Simulation summary

With GGA-PBE, we obtain for a neutral Au-on-Cu antisite in AuCu in P-6m2 (36-atom cell) (remark: doubtful) an electronic density of states near the Fermi level (within about 0.4 eV) of 0.308 states/eV per atom.

Calculations on neutral B at an interstitial site in B2 CoFe in Pm-3m (32-atom supercell) with GGA-PBEsol yield an electronic density of states near the Fermi level (within about 0.4 eV) of 0.737 states/eV per atom, a spin polarization around the Fermi energy of -50.74 %, a total spin moment m<sub>s</sub> of the cell of 68.33 μ_B and a largest on-site spin moment of 2.705 μ_B.

Calculations on orthorhombic platinum monosilicide(0 1 0) in Pnma (d<sub>slab</sub> = 3.6 Å) with r2SCAN meta-GGA (remark: doubtful) yield an electronic density of states near the Fermi level (within about 0.4 eV) of 0.506 states/eV per atom.

Calculations on NbWS3Te in P3m1 (under +0.8% of biaxial strain in the (0001) plane (on the ordered crystal's own axes)) with rev-vdW-DF2 (remark: doubtful) yield an electronic density of states near the Fermi level (within about 0.4 eV) of 0.421 states/eV per atom.

With r2SCAN meta-GGA, we obtain for Mn4Si3Ge in R3 an electronic density of states near the Fermi level (within about 0.4 eV) of 0.377 states/eV per atom, a spin polarization around the Fermi energy of -31.60 % and a largest on-site spin moment of 2.280 μ_B.

Calculations on Ti on the Nb site in CHfNNb in R3m (substitution level 1/7) with GGA-PBEsol yield an electronic density of states near the Fermi level (within about 0.4 eV) of 0.317 states/eV per atom.

With GGA-PBE, we obtain for a neutral Sc-on-Hf antisite in ScHf2C3 in P-3m1 (24-atom cell) an electronic density of states near the Fermi level (within about 0.4 eV) of 0.373 states/eV per atom.

With GGA-PBE, we obtain for a Sn-on-Al substitution (next to 8 Al and 4 W) in WMoCuAl5 in P4/mmm (1 out of 20) an electronic density of states near the Fermi level (within about 0.4 eV) of 0.212 states/eV per atom.

Calculations on NiPdPt<sub>2</sub>Si<sub>4</sub> in Pm with GGA-PBEsol yield an electronic density of states near the Fermi level (within about 0.4 eV) of 0.277 states/eV per atom, a Hill-averaged shear modulus G<sub>H</sub> of 82.17 GPa, an E<sub>VRH</sub> of 215.1 GPa and a ν (Hill average) of 0.309.

Calculations on CuAl7 in P2/m with r²SCAN+rVV10 yield an electronic density of states near the Fermi level (within about 0.4 eV) of 0.361 states/eV per atom.

With GGA-PBEsol, we obtain for Al on the Si site in SSiTh in I4/mmm (substitution level 1/10) (remark: doubtful) an electronic density of states near the Fermi level (within about 0.4 eV) of 0.284 states/eV per atom.

With r2SCAN meta-GGA, we obtain for Zn on the In site (next to 10 In and 2 Sn) in In<sub>3</sub>Sn in Cmmm (substitution level 1/24) (remark: doubtful) an electronic density of states near the Fermi level (within about 0.4 eV) of 0.416 states/eV per atom.

With GGA-PBE, we obtain for Al on the Si site (next to 3 Hf, 2 Si and 4 Ti) in HfSi<sub>2</sub>Ti in Pmn2<sub>1</sub> (substitution level 1/16) an electronic density of states near the Fermi level (within about 0.4 eV) of 0.373 states/eV per atom.

Calculations on sodium iron arsenide in P4/nmm with SCAN yield an electronic density of states near the Fermi level (within about 0.4 eV) of 0.531 states/eV per atom.

With DFT-LDA, we obtain for Al<sub>8</sub>InPb<sub>3</sub> in P-3m1 an electronic density of states near the Fermi level (within about 0.4 eV) of 0.437 states/eV per atom.

Calculations on Pt8In2As in P4/mmm with GGA-PBEsol yield an electronic density of states near the Fermi level (within about 0.4 eV) of 0.462 states/eV per atom.

With PBE+D4, we obtain for a neutral N vacancy defect (site 2 of 3) in Al<sub>5</sub>As<sub>3</sub>GaN<sub>3</sub> in P3m1 (48-atom supercell) an electronic density of states near the Fermi level (within about 0.4 eV) of 0.148 states/eV per atom.

With GGA-PBE, we obtain for Cl on the S site (site 1 of 2) in 3R-niobium disulphide (4.17% Cl-doped) (remark: doubtful) an electronic density of states near the Fermi level (within about 0.4 eV) of 0.630 states/eV per atom.

With r2SCAN meta-GGA, we obtain for Li<sub>2</sub>Mg in Cmcm an electronic density of states near the Fermi level (within about 0.4 eV) of 0.444 states/eV per atom.

With r2SCAN meta-GGA, we obtain for In on the Al site in AlCoCu in F-43m (substitution level 1/8) (remark: doubtful: the cells may be in different spin or electronic states, so their differences needn't come from the stated change) an electronic density of states near the Fermi level (within about 0.4 eV) of 0.542 states/eV per atom, a spin polarization around the Fermi energy of -27.70 %, a total spin moment m<sub>s</sub> of the cell of 13.71 μ_B and a largest on-site spin moment of 1.826 μ_B.

Calculations on Li substituting for Ge in Co3GeSnS2 in R-3m (1 in 4) with GGA-PBEsol (remark: doubtful: the average over energy may be far from the value at the Fermi level itself, and can even change the other way) yield an electronic density of states near the Fermi level (within about 0.4 eV) of 0.542 states/eV per atom.

Calculations on Ga on the Si site (site 3 of 3) in C<sub>3</sub>Ge<sub>2</sub>Si<sub>5</sub> in Imm2 (10% Ga-doped) with MS2 (remark: doubtful) yield an electronic density of states near the Fermi level (within about 0.4 eV) of 0.108 states/eV per atom.

Calculations on W on the Hf site (next to 6 Se) in HfSeTe in P-6m2 (substitution level 1/8) with rev-vdW-DF2 yield an electronic density of states near the Fermi level (within about 0.4 eV) of 0.594 states/eV per atom.

With WC, we obtain for C<sub>7</sub>NZr<sub>8</sub> in Fm-3m an electronic density of states near the Fermi level (within about 0.4 eV) of 0.174 states/eV per atom.

Calculations on a neutral Ga-on-In antisite (site 1 of 2) in In2GaSb3 in P3m1 (24-atom cell) with GGA-PBE (remark: doubtful) yield an electronic density of states near the Fermi level (within about 0.4 eV) of 0.069 states/eV per atom.

Calculations on Fe on the Ni site in NiSi<sub>2</sub>Ti in Pmmm (substitution level 1/8) with GGA-PBEsol yield an electronic density of states near the Fermi level (within about 0.4 eV) of 0.550 states/eV per atom.

With GGA-PBE, we obtain for InLaPt<sub>4</sub> in F-43m an electronic density of states near the Fermi level (within about 0.4 eV) of 0.438 states/eV per atom.

Calculations on a neutral Mg vacancy defect (site 2 of 3) in LiMg<sub>7</sub> in P-6m2 (48-atom supercell at +0.5% (0001) epitaxial strain) with TPSS yield an electronic density of states near the Fermi level (within about 0.4 eV) of 0.407 states/eV per atom.

Calculations on N substituting for O (2-fold site) in PbSrNb2O6 in Cmmm (1 in 18) with GGA-PBE yield an electronic density of states near the Fermi level (within about 0.4 eV) of 0.267 states/eV per atom.

Calculations on a neutral N vacancy defect in zirconium mononitride in Cmcm (32-atom supercell at +2.25% (10-10) epitaxial strain) with GGA-PBE yield an electronic density of states near the Fermi level (within about 0.4 eV) of 0.343 states/eV per atom.

Calculations on CSi<sub>3</sub> in P-4m2 (ε<sub>biaxial</sub> = +1.2%, strain plane (001)) with r2SCAN meta-GGA yield an electronic density of states near the Fermi level (within about 0.4 eV) of 0.095 states/eV per atom.

With r2SCAN meta-GGA, we obtain for Bi<sub>2</sub>V<sub>3</sub> in R-3m an electronic density of states near the Fermi level (within about 0.4 eV) of 0.832 states/eV per atom.